{"formula": "Ba₂NdIrO₆", "sg": "#225", "xc": "r²SCAN", "reflectance at a wavelength of 450 nm [%]": 28, "reflectance at a wavelength of 550 nm [%]": 18, "reflectance at a wavelength of 633 nm [%]": 15, "reflectance at a wavelength of 650 nm [%]": 15}
{"formula": "Hf₂Zr₃Ni₂", "sg": "#12", "xc": "r²SCAN", "reflectance at a wavelength of 450 nm [%]": 55, "reflectance at a wavelength of 550 nm [%]": 57, "reflectance at a wavelength of 633 nm [%]": 56, "reflectance at a wavelength of 650 nm [%]": 57}
{"formula": "VMnFeRu", "sg": "F-43m", "xc": "r²SCAN", "reflectance at a wavelength of 450 nm [%]": 64, "reflectance at a wavelength of 550 nm [%]": 64, "reflectance at a wavelength of 633 nm [%]": 62, "reflectance at a wavelength of 650 nm [%]": 62}
{"formula": "Ni₉AlAs₂", "sg": "#123", "xc": "r²SCAN", "reflectance at a wavelength of 450 nm [%]": 56, "reflectance at a wavelength of 550 nm [%]": 68, "reflectance at a wavelength of 633 nm [%]": 71, "reflectance at a wavelength of 650 nm [%]": 72}
{"formula": "CeNi₂Sn₂", "sg": "#139", "xc": "r²SCAN", "reflectance at a wavelength of 450 nm [%]": 39, "reflectance at a wavelength of 550 nm [%]": 35, "reflectance at a wavelength of 633 nm [%]": 41, "reflectance at a wavelength of 650 nm [%]": 43}
{"formula": "Y₃Zn₄Ga₄", "sg": "#71", "xc": "r²SCAN", "reflectance at a wavelength of 450 nm [%]": 42, "reflectance at a wavelength of 550 nm [%]": 40, "reflectance at a wavelength of 633 nm [%]": 48, "reflectance at a wavelength of 650 nm [%]": 50}
{"formula": "La₂TaIr₃Si₄", "sg": "#115", "xc": "r²SCAN", "reflectance at a wavelength of 450 nm [%]": 46, "reflectance at a wavelength of 550 nm [%]": 46, "reflectance at a wavelength of 633 nm [%]": 49, "reflectance at a wavelength of 650 nm [%]": 50}
{"formula": "PaRuP", "sg": "P-6m2", "xc": "r²SCAN", "reflectance at a wavelength of 450 nm [%]": 56, "reflectance at a wavelength of 550 nm [%]": 52, "reflectance at a wavelength of 633 nm [%]": 55, "reflectance at a wavelength of 650 nm [%]": 54}
{"formula": "NbCuGe", "sg": "#129", "xc": "r²SCAN", "reflectance at a wavelength of 450 nm [%]": 51, "reflectance at a wavelength of 550 nm [%]": 48, "reflectance at a wavelength of 633 nm [%]": 53, "reflectance at a wavelength of 650 nm [%]": 54}
{"formula": "LaPd₄Ge", "sg": "#65", "xc": "r²SCAN", "reflectance at a wavelength of 450 nm [%]": 48, "reflectance at a wavelength of 550 nm [%]": 54, "reflectance at a wavelength of 633 nm [%]": 61, "reflectance at a wavelength of 650 nm [%]": 62}
{"formula": "NdNiSn", "sg": "#62", "xc": "r²SCAN", "reflectance at a wavelength of 450 nm [%]": 44, "reflectance at a wavelength of 550 nm [%]": 42, "reflectance at a wavelength of 633 nm [%]": 46, "reflectance at a wavelength of 650 nm [%]": 47}
{"formula": "BaSrRh₄Sn₂", "sg": "#187", "xc": "r²SCAN", "reflectance at a wavelength of 450 nm [%]": 48, "reflectance at a wavelength of 550 nm [%]": 46, "reflectance at a wavelength of 633 nm [%]": 50, "reflectance at a wavelength of 650 nm [%]": 52}
{"formula": "YMg₅Ni₂", "sg": "#71", "xc": "r²SCAN", "reflectance at a wavelength of 450 nm [%]": 69, "reflectance at a wavelength of 550 nm [%]": 66, "reflectance at a wavelength of 633 nm [%]": 64, "reflectance at a wavelength of 650 nm [%]": 64}
{"formula": "Ba₃Au₄Zn₂", "sg": "#12", "xc": "r²SCAN", "reflectance at a wavelength of 450 nm [%]": 48, "reflectance at a wavelength of 550 nm [%]": 52, "reflectance at a wavelength of 633 nm [%]": 55, "reflectance at a wavelength of 650 nm [%]": 55}
{"formula": "La2RhAu3Zn4", "sg": "P-4m2", "xc": "r²SCAN", "reflectance at a wavelength of 450 nm [%]": 60, "reflectance at a wavelength of 550 nm [%]": 53, "reflectance at a wavelength of 633 nm [%]": 58, "reflectance at a wavelength of 650 nm [%]": 60}
{"formula": "Ta₅Nb₄Au", "sg": "#123", "xc": "r²SCAN", "reflectance at a wavelength of 450 nm [%]": 48, "reflectance at a wavelength of 550 nm [%]": 52, "reflectance at a wavelength of 633 nm [%]": 58, "reflectance at a wavelength of 650 nm [%]": 62}
{"formula": "TiNbMoPd", "sg": "#99", "xc": "r²SCAN", "reflectance at a wavelength of 450 nm [%]": 61, "reflectance at a wavelength of 550 nm [%]": 63, "reflectance at a wavelength of 633 nm [%]": 59, "reflectance at a wavelength of 650 nm [%]": 59}
{"formula": "Sr₂ScZn₃Sn₄", "sg": "#115", "xc": "r²SCAN", "reflectance at a wavelength of 450 nm [%]": 47, "reflectance at a wavelength of 550 nm [%]": 49, "reflectance at a wavelength of 633 nm [%]": 52, "reflectance at a wavelength of 650 nm [%]": 53}
{"formula": "FeNi4", "sg": "I4/m", "xc": "r²SCAN", "reflectance at a wavelength of 450 nm [%]": 67, "reflectance at a wavelength of 550 nm [%]": 65, "reflectance at a wavelength of 633 nm [%]": 65, "reflectance at a wavelength of 650 nm [%]": 66}
{"formula": "Hf₄GeAs", "sg": "#124", "xc": "r²SCAN", "reflectance at a wavelength of 450 nm [%]": 45, "reflectance at a wavelength of 550 nm [%]": 50, "reflectance at a wavelength of 633 nm [%]": 51, "reflectance at a wavelength of 650 nm [%]": 51}
{"formula": "MnFeRuGe", "sg": "#216", "xc": "r²SCAN", "reflectance at a wavelength of 450 nm [%]": 53, "reflectance at a wavelength of 550 nm [%]": 49, "reflectance at a wavelength of 633 nm [%]": 50, "reflectance at a wavelength of 650 nm [%]": 51}
{"formula": "Li₂CaIn", "sg": "#225", "xc": "r²SCAN", "reflectance at a wavelength of 450 nm [%]": 44, "reflectance at a wavelength of 550 nm [%]": 46, "reflectance at a wavelength of 633 nm [%]": 46, "reflectance at a wavelength of 650 nm [%]": 45}
{"formula": "Y₃Ga", "sg": "#71", "xc": "r²SCAN", "reflectance at a wavelength of 450 nm [%]": 52, "reflectance at a wavelength of 550 nm [%]": 54, "reflectance at a wavelength of 633 nm [%]": 51, "reflectance at a wavelength of 650 nm [%]": 51}
{"formula": "Sr₂Pd₃Ag", "sg": "#194", "xc": "r²SCAN", "reflectance at a wavelength of 450 nm [%]": 48, "reflectance at a wavelength of 550 nm [%]": 53, "reflectance at a wavelength of 633 nm [%]": 53, "reflectance at a wavelength of 650 nm [%]": 53}